Computed values

crystal  symmetry  observed  method  result
zavaritskite (bismuthyl fluoride)  -  band gap = 3.64 eV  DFT-HSE06  calculated least direct gap 4.55 eV
NbP  P-6m2  -  DFT-r2SCAN  formation energy -1.10 eV per atom
CaBi2  Cmcm  -  DFT-r2SCAN  formation energy -0.62 eV per atom
TiTaMo3S10  Cm  -  DFT-r2SCAN  magnetic moment 0.02 μB per atom